Simulation summary

crystal  space group  system  method  remark  surface energy [J/m2]
BaAu6Ge  R-3m  (10-10) surface, 9.8 Å film  r2SCAN  -  0.62
(101) tetragonal Ca2Rh surface  I4/mcm  4.6 Å slab  r2SCAN+SOC  doubtful: it includes the strain energy of another functional's geometry  0.70
Nb7Ir6  R-3m  (10-11) surface, 13.4 Å film  LDA  doubtful: it includes the strain energy of another functional's geometry  3.23
(001) tetragonal WRh4Pt4 surface  I4/mmm  3.9 Å slab  MACE-MPA-0 (machine-learned potential)  -  2.17
(10-10) hexagonal Y3NiGa3Si2 surface  P-62m  11.8 Å slab  HSE06  doubtful: it includes the strain energy of another functional's geometry  1.09
BaAg2AlSe4  I222  (100) surface, 10.4 Å film  PBEsol+D3(BJ)  doubtful: it includes the strain energy of another functional's geometry  0.67
(110) tetragonal Y2CuGa surface  P4/mmm  4.9 Å slab  mBEEF  doubtful: it includes the strain energy of another functional's geometry  1.07
(001) orthorhombic CaPdAs2 surface  Cmcm  9.3 Å slab  r2SCAN  -  0.65
CaBi2O4  C2/m  (001) surface, 6.1 Å film  PBEsol  -  0.26
(100) monoclinic CoNi2Al4 surface  C2/m  4.4 Å slab  vdW-DF3-opt2  doubtful: it includes the strain energy of another functional's geometry  1.61
(10-10) hexagonal ScPd2Sn surface  P6_3/mmc  3.9 Å slab  PET-MAD-S 1.6 (machine-learned potential)  -  1.69
WNi2  P6/mmm  (10-10) surface, 10.5 Å film  PBEsol  -  3.06
(010) monoclinic Pd4Cu3In2 surface  C2/m  6.0 Å slab  PET-MAD-S 1.6 (machine-learned potential)  -  1.39
(100) orthorhombic In4GaP4Sb surface  Imm2  6.3 Å slab  r2SCAN  -  0.68
(001) tetragonal Li2O surface  P4_2/mnm  13.8 Å slab  SCAN  doubtful: it includes the strain energy of another functional's geometry  1.35
(010) monoclinic Hf2RuSi2 surface  C2/m  4.0 Å slab  PET-OMAD-S (machine-learned potential)  -  2.39
Co4AgSe8  F-43m  (001) surface, 14.9 Å film  r2SCAN  -  0.37
(001) orthorhombic Ti5WRu6 surface  Immm  12.9 Å slab  PBEsol  -  2.60
PtPdSi2  P21/m  (010) surface, 7.1 Å film  r2SCAN+rVV10  doubtful: it includes the strain energy of another functional's geometry  1.80
(110) tetragonal Ti2NbPd surface  P4/mmm  4.5 Å slab  PBEsol  -  2.12
Ir5InGa4  P4/mmm  (110) surface, 8.5 Å film  SevenNet-l3i5 (machine-learned potential)  -  1.31
(100) orthorhombic ordered InP0.25As0.75 surface  Pmn2_1  10.7 Å slab  PET-MAD-S 1.6 (machine-learned potential)  -  0.61
(101) tetragonal Ti4Pd surface  I4/mmm  9.1 Å slab  HSE06  doubtful: it includes the strain energy of another functional's geometry  2.00
(010) orthorhombic Ba5Ca surface  Amm2  8.5 Å slab  r2SCAN+SOC  doubtful: it includes the strain energy of another functional's geometry  0.35